Calculated properties

Compound  Space group  System  Method  Result
α-aluminum(III) oxide  R-3c, No. 167  carbon-magnesium pair (CO–MgAl), charge 0, spin 1/2, about C1 symmetry, nucleus: Mg with 5 O at 1.94 to 2.17 Å, part of the defect, 2.44 Å from the atom with the most spin  r²SCAN on HSE06 geometries  quadrupole coupling eQVzz/h of ²⁵Mg 7.59 MHz; net spin on the atom (in its Voronoi cell) 0.027 electrons
magnesium monoxide (MgO)  -  nitrogen-nitrogen pair (NO–NO), charge +3, spin 1/2, about C2v symmetry, nucleus: Mg with 4 O at 1.89 to 2.11 Å and 2 N at 1.98 to 2.54 Å, 2.54 Å from the atom with the most spin, mean of 2 alike  hybrid DFT (HSE06)  quadrupole coupling eQVzz/h of ²⁵Mg -5.96 MHz; field-gradient asymmetry η 0.56; net spin on the atom (in its Voronoi cell) 0.025 electrons; net s spin on the atom (in its PAW sphere) 0.005 electrons; net p spin on the atom (in its PAW sphere) 0.007 electrons; net d spin on the atom (in its PAW sphere) 0.005 electrons